Calculated properties

HISS gives interstitial H near the interface of Al2O3 on As-terminated In0.5Ga0.5As(001) (1.2 Å into the In0.5Ga0.5As from interface 2, the lower As-terminated (001) face of In0.5Ga0.5As against Al2O3, bonded to 1 As at charge +1, bonded to 1 As at charge -1) (remark: one site in one model; includes a wider rearrangement of the stack; the same calculation in HSE06 missed its lab check) a transition level above valence band of In0.5Ga0.5As (+1/-1) of 0.81 eV.